DFT results

Crystal	Theory	Remark	Result
amorphous Si56Ge24Al20 oxide	r2SCAN+rVV10	a learned potential made the glass	vibrational specific heat (harmonic, T = 500 K) 0.848 J g⁻¹ K⁻¹; vibrational specific heat (harmonic, T = 600 K) 0.898 J g⁻¹ K⁻¹
amorphous Sb9Se91	r2SCAN+rVV10	a learned potential made the glass	vibrational specific heat (harmonic, T = 500 K) 0.296 J g⁻¹ K⁻¹; vibrational specific heat (harmonic, T = 600 K) 0.298 J g⁻¹ K⁻¹
amorphous tin zinc tungsten gallium oxide (Zn/(Sn+Zn+W+Ga) = 0.22, W/(Sn+Zn+W+Ga) = 0.2, Ga/(Sn+Zn+W+Ga) = 0.07)	r2SCAN+rVV10	a learned potential made the glass	vibrational specific heat (harmonic, T = 100 K) 0.164 J g⁻¹ K⁻¹; vibrational specific heat (harmonic, T = 150 K) 0.239 J g⁻¹ K⁻¹; vibrational specific heat (harmonic, T = 200 K) 0.297 J g⁻¹ K⁻¹; vibrational specific heat (harmonic, T = 250 K) 0.340 J g⁻¹ K⁻¹; vibrational specific heat (harmonic, T = 300 K) 0.373 J g⁻¹ K⁻¹; vibrational specific heat (harmonic, T = 400 K) 0.415 J g⁻¹ K⁻¹
amorphous Si52La25Mg23 oxide	r2SCAN+rVV10	a learned potential made the glass	vibrational specific heat (harmonic, T = 100 K) 0.219 J g⁻¹ K⁻¹; vibrational specific heat (harmonic, T = 150 K) 0.332 J g⁻¹ K⁻¹; vibrational specific heat (harmonic, T = 200 K) 0.421 J g⁻¹ K⁻¹; vibrational specific heat (harmonic, T = 250 K) 0.491 J g⁻¹ K⁻¹; vibrational specific heat (harmonic, T = 300 K) 0.547 J g⁻¹ K⁻¹; vibrational specific heat (harmonic, T = 400 K) 0.627 J g⁻¹ K⁻¹